Calculated properties

| crystal | system | functional | Cl–Al distance for the bond formed in the reaction, in the product [Å] | H–Al distance for the bond formed in the reaction, in the product [Å] |
|---|---|---|---|---|
| Al-adatom-stabilized clean AlN(0001)-(2×2) surface | reaction HCl(g) → Cl* + H* (dissociative adsorption; Cl goes to the Al rest atom and H to the Al adatom) at an adatom and the nearest rest atom (bare Al and bare Al), 1.00 nm² supercell | r2SCAN+rVV10 | 2.16 | 1.76 |